{"formula": "(001) MgO/ZnO superlattice in the rock-salt structure", "case": "2/1 cation-plane stacking, stress-free, I4/mmm, pseudocubic a ≤ b", "xc": "DFT-LDA", "remark": "the same calculation in PBEsol on the r2SCAN+rVV10 structure missed its lab check", "optical relative permittivity parallel to a": 3.78, "ion-clamped dielectric constant along b": 3.78, "ε^∞_cc": 3.67}
{"formula": "perovskite KTaO3 with 2 Na for K in 8 formula units", "case": "one quasi-random cell, stress-free, space group P4/mmm, pseudocubic axes a ≤ b ≤ c", "xc": "DFT-LDA", "remark": "the same calculation in PBEsol on the r2SCAN+rVV10 structure missed its lab check", "optical relative permittivity parallel to a": 5.41, "ion-clamped dielectric constant along b": 5.41, "ε^∞_cc": 5.41}
{"formula": "8-formula-unit BaTiO3 perovskite supercell with 2 Bi substituted for Ba and 2 Sc for Ti", "case": "Cm (No. 8), single SQS cell at zero stress, a ≤ b ≤ c in the pseudocubic setting", "xc": "DFT (PBEsol)", "remark": "the same calculation in PBEsol on the r2SCAN+rVV10 structure missed its lab check", "optical relative permittivity parallel to a": 5.84, "ion-clamped dielectric constant along b": 5.84, "ε^∞_cc": 5.42}
{"formula": "perovskite KTaO3 with 1 Nb for Ta in 8 formula units", "case": "stress-free, space group Pm-3m, pseudocubic axes a ≤ b ≤ c", "xc": "DFT-LDA", "remark": "the same calculation in PBEsol on the r2SCAN+rVV10 structure missed its lab check", "optical relative permittivity parallel to a": 5.58, "ion-clamped dielectric constant along b": 5.58, "ε^∞_cc": 5.58}
{"formula": "perovskite SrTiO3/BaZrO3 (111) superlattice", "case": "alternating 1 and 1 cation layers, stress-free, space group P1, pseudocubic axes with a ≤ b ≤ c", "xc": "DFT-LDA", "remark": "the same calculation in PBEsol on the r2SCAN+rVV10 structure missed its lab check; its symmetry isn't settled", "optical relative permittivity parallel to a": 5.50, "ion-clamped dielectric constant along b": 5.50, "ε^∞_cc": 5.55}
{"formula": "8-formula-unit perovskite SrZrO3 cell containing 2 In in place of Zr and 1 vacant O site", "case": "unstressed, most stable arrangement identified, Pm space group, pseudo-cubic notation with a ≤ b ≤ c", "xc": "PBEsol on r2SCAN+rVV10 geometries", "remark": "this method missed its lab check", "optical relative permittivity parallel to a": 4.46, "ion-clamped dielectric constant along b": 4.65, "ε^∞_cc": 4.65}
{"formula": "TiO2:Sc (rutile, 2 Sc_Ti + 1 V_O in 24 f.u.)", "case": "lowest-energy configuration in the search, zero-stress geometry, symmetry P1, a ≤ b along the parent rutile axes", "xc": "DFT (PBEsol)", "remark": "the same calculation in PBEsol on the r2SCAN+rVV10 structure missed its lab check", "optical relative permittivity parallel to a": 6.63, "ion-clamped dielectric constant along b": 6.61, "ε^∞_cc": 7.88}
{"formula": "8-formula-unit SrZrO3 perovskite supercell with 1 Na substituted for Sr and 1 F for O", "case": "unstressed, most stable arrangement identified, Pm space group, pseudo-cubic notation with a ≤ b ≤ c", "xc": "DFT-LDA", "remark": "the same calculation in PBEsol on the r2SCAN+rVV10 structure missed its lab check", "optical relative permittivity parallel to a": 4.61, "ion-clamped dielectric constant along b": 4.58, "ε^∞_cc": 4.43}